Computed values

formula; space group; case; theory; remark; result
CH2C(CH)O/Pt(111); -; -; rev-vdW-DF2; -; "net Bader charge of the adsorbate -0.12 e; change in work function due to adsorption of one adsorbate per 1.29 nm² 0.17 eV; highest harmonic wavenumber of the adsorbate 3004 cm-1"
gaseous AlMe3(NHMe2); -; name: (dimethylamine)trimethylaluminium; binary-encounter-Bethe (BEB) theory on Hartree-Fock orbitals with an ωB97M-V threshold; not checked against measurements; "maximum of the total ionization cross section σ_ion(E) for electron collisions 20.5 Å²; incident electron energy at maximum ionization cross section 70 eV"
zinc-blende GeSi; F-43m; Fe on Si's site; r²SCAN; this charge state isn't settled; "d_min(Fe–Ge), q = -1 2.35 Å; Fe dopant offset from the lattice site at q = -1 0.02 Å; d_min(Fe–Ge), q = -2 2.34 Å; Fe dopant offset from the lattice site at q = -2 0.09 Å"
Al2O3 on Si(001); -; "O atom (bonded to 1 Si at 1.68 Å and 2 Al at 1.91 to 1.99 Å; 1.8 Å from the defect's centre; 1.2 Å into the amorphous Al2O3 from the interface) at an O vacancy (charge 0; 0.2 Å into the amorphous Al2O3 from the interface) in a stack"; r²SCAN ΔSCF on HSE06 geometries; "atoms' shifts narrowly missed their lab check; one small model of the interface; includes a wider rearrangement of the stack"; O 1s binding energy shift with respect to the same atom without the defect 0.90 eV
the reaction CCHCHCHCCHCHC* → CHCHCHC* + CCHCHC* on Rh(111) precovered with 4.0 N per nm²; -; 1.01 nm² cell; optB88-vdW//rev-vdW-DF2; "the same calculation in rev-vdW-DF2 missed its lab check on clean surfaces' barriers; the layer rearranges into a higher form than its reference, and a lower one may exist"; "transition-state energy relative to the adsorbed reactant 1.38 eV; transition-state energy relative to the separately adsorbed products 0.86 eV; transition-state destabilization relative to the clean surface, both energies referenced to the gas (positive = less stable) 1.00 eV"
reaction 7 CuAl2(s) + Al(C2H5)3(g) → 2 Al4C3(s) + 7 CuAl(s) + 15/2 H2(g); -; -; r²SCAN+rVV10//rev-vdW-DF2; this method missed its lab check, putting depositions too far uphill; "electronic reaction energy ΔE_r -1.11 eV; reaction free energy at 200 °C with each gas at 1 bar -5.41 eV; reaction free energy at 300 °C with each gas at 1 bar -5.98 eV; reaction free energy at 400 °C with each gas at 1 bar -6.56 eV"
InGaZnO4 (amorphous); -; "O atom (bonded to 2 In, 1 Ga and 1 Zn; to 2 In and 1 Ga without the defect; 2.56 Å from the defect) at interstitial H (charge -1; as H on metal; nearest metals Ga at 1.6 Å, Ga at 2.1 Å, Zn at 3.3 Å, In at 3.3 Å and Ga at 3.3 Å)"; LAK on r²SCAN geometries; "such values missed their lab check; a learned potential made the glass; usually not the lowest form at this charge"; ¹⁷O quadrupolar coupling constant C_Q 4.04 MHz
wurtzite InN; -; H at an interstitial site (H_i), charge +1; r²SCAN; rough, as an atom is too loosely held to be harmonic; "bond-stretching force constant k between H and its nearest N neighbor 36.0 eV/Å²; radial force constant k_r between H and each of its 2 nearest In neighbours 2.8 eV/Å²; H–In bond-stretching force constant k (3rd closest In atom) 2.7 eV/Å²; bond-stretching force constant between hydrogen and each of its 2nd to 3rd closest nitrogen atoms -0.2 eV/Å²"
gas-phase reaction Al(iPr)3 + H2O → Al(iPr)2(OH) + C3H8; -; -; transition-state theory on ωB97M(2)//PBE0-D3(BJ); "not checked against measurements; the reactants first form a complex; the barrier from the reactants' complex may be much higher"; "log10 k_eff (s⁻¹) per molecule at 100 Pa co-reactant pressure and 200 °C 3.0; log10 k_eff (s⁻¹) per molecule at 100 Pa co-reactant pressure and 300 °C 2.8; log10 k_eff (s⁻¹) per molecule at 100 Pa co-reactant pressure and 400 °C 2.7"
(10-14) FeCl2; -; reaction Fe* + 2 Cl* → Fe vacancy + FeCl2(g) at a top Fe atom (originally bonded to 5 Cl), 1.50 nm² cell; rev-vdW-DF2//r²SCAN+rVV10; "not checked against measurements; includes a rearrangement of the surface; its electronic state is in doubt; the vacancy's form may be peculiar to r2SCAN+rVV10"; energy required for desorption of the etch product 1.51 eV
isolated system of one neutral magnesium atom and one neutral xenon atom; -; lowest electronic state found, relative to the separate atoms; scalar-relativistic Hartree-Fock; not checked against measurements; "pair interaction energy at an interatomic distance of 3 Å 0.695 eV; pair interaction energy at an interatomic distance of 3.25 Å 0.436 eV; pair interaction energy at an interatomic distance of 3.5 Å 0.270 eV; pair interaction energy at an interatomic distance of 3.75 Å 0.165 eV; pair interaction energy at an interatomic distance of 4 Å 0.099 eV"
isolated Mo adatom on Co(0001) whose top layer contains Mg at a fraction of 1/4; -; -; transition-state theory on r²SCAN+rVV10 with RPBE's prefactor; "not checked against measurements; the adatom is metastable, as it's lower once it enters or rearranges the surface; the added element's arrangement is assumed; the prefactor is assumed, and may be tenfold off"; "atomic exchange rate per path, adatom with surface atom, at 25 °C 0.0029 s⁻¹; atomic exchange rate per path, adatom with surface atom, at 100 °C 3.4 s⁻¹; atomic exchange rate per path, adatom with surface atom, at 250 °C 11000 s⁻¹; atomic exchange rate per path, adatom with surface atom, at 400 °C 930000 s⁻¹"
gaseous B(SiH3)Cl2; -; name: dichloro(silyl)borane; ωB97M-V//ωB97X-D3(BJ); not checked against measurements; "first vertical ionization energy 10.58 eV; adiabatic ionisation energy 9.70 eV; EA (vertical) 0.35 eV; EA (adiabatic) 0.75 eV; negative-ion vertical detachment energy 1.22 eV"
CH2C(N)CHO* + O* → CH2C(N)CO* + OH* on Cu(111); -; -; r²SCAN+rVV10//rev-vdW-DF2; not checked against measurements; reaction energy relative to isolated adsorbed species, without coadsorbate interactions 0.37 eV
HfZrO4; Pc; O self-interstitial (O_i), polar orthorhombic phase, Hf and Zr in alternate (001) planes, charge +1, spin 1/2, about C1 symmetry; DD-PBE0 on HSE06 geometries; this charge is never the stable one; "total net spin on hafnium atoms -0.01 electrons; total net spin on oxygen atoms 1.01 electrons; total net spin on zirconium atoms -0.01 electrons"
rutile TiO2 with 2 Y for Ti and 1 O vacancy in 8 formula units; -; lowest arrangement found, (101) film clamped to the lattice of SnO2, space group P1, the ideal rutile cell's axes, single domain at 0 K and fixed strain; GGA-PBEsol; "the same calculation in r2SCAN+rVV10 missed its lab check; undoped rutile TiO2 comes out much too soft"; "smallest principal static dielectric constant ε_s,min 14.2; intermediate principal static relative permittivity 44.3; largest principal component of the total (electronic + ionic) static dielectric tensor 50.7"
the sublimation 1/2 In2(C6H12NO)2(Me)4(s) → InC8H18NO(g) (C6H12NO has SMILES CC([O-])=NC(C)(C)C); -; molecular crystal, space group P-1, hypothetical packing copied from the Al analogue; r²SCAN-D4//rev-vdW-DF2; the same calculation in rev-vdW-DF2 missed its lab check on differences between like compounds; "energy of sublimation in the static-lattice approximation 100.9 kJ mol⁻¹; enthalpy change on sublimation at 298 K 95.2 kJ mol⁻¹"
gaseous VO(NH2)3⁻; -; doublet, anion of: triamidooxovanadium; ωB97X-D3(BJ); -; "V–O distance 1.608 Å; smallest vanadium–nitrogen internuclear separation (central atom to ligand) 1.932 Å; longest centre–ligand distance r_max(V–N) 1.952 Å; smallest nitrogen–vanadium–nitrogen angle 95 °; largest N–V–N bond angle 114 °; smallest N–V–O bond angle 112 °"
Si3N4(0001) (β phase) covered by OH at 6.0 per nm² and NH at 6.0 per nm²; -; etch step (*N)2(*NH)SiF + HF(g) + H2O(g) → (*N)(*NH)SiF2 + *NH + H2O(g) (HF breaking the Si-N back bond (to *N), with H2O as the proton's relay), 1.50 nm² cell; r²SCAN+rVV10; "this method missed its lab check on barriers; the surface is metastable, as it has a lower form"; "ΔE‡ relative to the adsorbed state 1.20 eV; energy of the TS referenced to the separated reactants 0.01 eV; reverse barrier from the adsorbed products 0.69 eV"
amorphous In-Ga-Zn-O (In:Ga:Zn = 1:2:1); -; "O atom (neighbours Ga at 1.86 Å (which has 3 O), Zn at 1.96 Å (4 O), In at 2.17 Å (6 O); 3.42 Å from the defect) at an O vacancy holding one H (charge 0; as H on metal; the missing O was bonded to 2 In and 1 Ga; nearest metals Zn at 1.7 Å, Ga at 1.9 Å, In at 2.4 Å, In at 2.5 Å and In at 3.8 Å)"; r²SCAN; "a learned potential made the glass; it may ionize in a larger cell; this form is never the stable one in HSE06"; "s-channel spin population in the atom's projector augmented-wave sphere 0.009 electrons; atomic p spin population (PAW sphere) 0.055 electrons"
zinc-blende ZnSe; F-43m; Cu-on-Zn substitution (Cu_Zn), in the growth that favours it most, with chemical potentials relative to the elements of -0.41 eV for Cu and -1.7 eV for Zn; r²SCAN with HSE06 band edges + a polaron self-interaction correction; not checked against measurements; defect formation energy of the 0 charge state for E_F at the valence band edge 0.29 eV
clean TiN(100) surface; -; 1-hexene adsorbed, 1.16 nm² cell; optB88-vdW//r²SCAN+rVV10; "not checked against measurements; crowded by its periodic images"; adsorption energy of the intact molecule, negative when bound -0.86 eV
Ru(0001)-p(2×2)-O (θ = 1/4, hcp sites); -; "C atom (in CH3Ga; bonded to 3 H and Ga) of reacted GaMe3 (split into CH3Ga (on Ru) and 2 × CH3 (on Ru)), coverage 0.99 per nm²"; PBEsol ΔSCF on r²SCAN+rVV10 geometries; "not checked against measurements; other products may be lower"; ΔBE(C 1s) vs. C bonded to 3 H and Ga in GaMe3(g) (adsorbate-free surface work function added) -0.62 eV
gaseous Mo(CO)5(PH3)⁺; -; doublet, cation of: pentacarbonyl(phosphine)molybdenum; ωB97X-D3(BJ); -; "smallest molybdenum–carbon internuclear separation (central atom to ligand) 2.096 Å; longest centre–ligand distance r_max(Mo–C) 2.106 Å; Mo–P distance 2.509 Å; smallest carbon–molybdenum–carbon angle 84 °; largest C–Mo–C bond angle 179 °; smallest C–Mo–P bond angle 88 °"
α-cristobalite SiO2(101) with 4.9 single silanols per nm²; -; "Al atom (in C2H6Al; bonded to 2 C, and to 2 O of the surface) of the adsorbed product of the step O-SiMe3* + AlMe3 → O-AlMe2* + SiMe4 (earlier: SiMe3(NMe2) binds at O-H and loses NMe2 as HNMe2), coverage 0.61 per nm²"; r²SCAN+rVV10; the product may have lower forms; "d_Al-C 1.96 Å; length of the shortest bond from aluminum to surface oxygen 1.75 Å; distance from Al to the farthest surface O atom bonded to it 1.99 Å; height z (z = 0 at the top heavy atom of the adsorbate-free surface) 0.9 Å"
clean Mo(110); -; ordered monolayer of the amine C6H7N (R-NH2 → RNH2*, R = phenyl), 3.58 molecules per nm², 1 per cell; rev-vdW-DF2; "this kind of calculation missed its lab check; such changes were mostly too negative"; change in work function after coating (Δφ) -1.74 eV
rutile GeO2; P42/mnm; Ru-on-Ge substitution (Ru_Ge), in its lowest form at each charge; DD-r²SCAN; "the supercell may bias an open shell's anisotropy; not checked against measurements"; "P_min (q = -1, E_F at VBM), lowest principal value of the elastic dipole tensor P_ij (P > 0 for expansion) 7.0 eV; intermediate principal value of the force dipole tensor (elastic dipole, positive for dilation of the crystal) in the -1 charge state, E_F at the valence band top 12.0 eV; highest principal component of the elastic dipole tensor, P_max (charge state -1, Fermi level at the valence band maximum, positive for expansion of the host) 16.3 eV"
amorphous In-Ga-O with In:Ga = 3:1; -; "In atom (bonded to 5 O; to 6 O without the defect; 2.41 Å from the defect) at an O vacancy holding one H (charge -1; as H on metal; the missing O was bonded to 2 In and 2 Ga; nearest metals Ga at 2.0 Å, In at 2.2 Å, In at 2.4 Å, Ga at 2.5 Å and Ga at 3.3 Å)"; HSE06 on r²SCAN geometries; "such values missed their lab check, which had only other elements; a learned potential made the glass; it may ionize in a larger cell; metals trap two of the electrons, and in HSE06 such forms are almost never as stable as charge +1; includes a lasting rearrangement of the glass"; quadrupole coupling constant C_Q of ¹¹⁵In 347 MHz
H_i defect in amorphous In-Zn oxide, cation ratio In:Zn = 1:5; -; 150-atom sample no. 3, Fermi level at the conduction band minimum, against ½H2; r²SCAN; "a learned potential made the glass; not checked against measurements; the trap may ionise in a larger cell; includes a lasting rearrangement of the glass"; minimum formation energy across sites in the -1 charge state (O–H configuration with two electrons trapped nearby) 0.07 eV
gaseous Co(PF3)3; -; name: tris(trifluorophosphine)cobalt; ωB97M-V without VV10//ωB97X-D3(BJ); -; permanent dipole moment (PDM) 0.23 D
amorphous In-Ga-Zn-O (In:Ga:Zn = 5:1:6); -; Zn atom (bonded to 5 O at 1.94 to 2.47 Å), defect-free, quenched sample 3; LAK on r²SCAN geometries; "such values missed their lab check; a learned potential made the glass"; ⁶⁷Zn NQCC (C_Q) 18.8 MHz
LiCu2Sn; P63/mmc; r2SCAN structure; r²SCAN+SOC + Boltzmann transport with a constant relaxation time; the same calculation in r2SCAN missed its lab check on Hall coefficients for a constant mean free path; "ordinary Hall effect (OHE) coefficient in a weak a-axis magnetic field at 295 K (negative for electrons) 1.59 ×10⁻¹⁰ m³/C; ordinary weak-field Hall coefficient at 295 K with the field along the c axis (negative for electron-like carriers) 4.24 ×10⁻¹⁰ m³/C; direction-averaged ordinary low-field Hall coefficient R_H at 295 K (negative for electrons) 2.48 ×10⁻¹⁰ m³/C"